| Formula | Symmetry | Case | Theory | Remark | Result |
|---|---|---|---|---|---|
| MgZnSe2 | P-4m2 | Sb on Zn's site, an ordered alloy | HSE06 | a charge may not be stable; the host's gap may be too narrow | ε(3+/2+) − E_v 0.03 eV; E_c − ε(3+/2+) 2.92 eV |
| aqueous cleavage of the Si-C bond of SiH-CH2 at a corner of the cage Si4(CH2)6, whose other corners bear H (a cluster model of SiC) by water | - | model with 3 extra explicit waters, reacting associatively in pure water | ωB97M-V/SMD//B3LYP-D4 | this method missed its lab check | electronic energy of the entrance-channel complex relative to the separated-reactant asymptote -22.4 kJ mol⁻¹; E_el(TS1) − E_el(separated reactants) for Si–O bond formation with 2 H transfers 139.1 kJ mol⁻¹; ΔE_el(separated reactants → intermediate adduct) 138.4 kJ mol⁻¹; electronic energy of TS2 (Si-C bond cleavage and H transfer) relative to the separated reactants 180.5 kJ mol⁻¹; electronic energy of the post-reaction complex with respect to the separated reactants -91.4 kJ mol⁻¹ |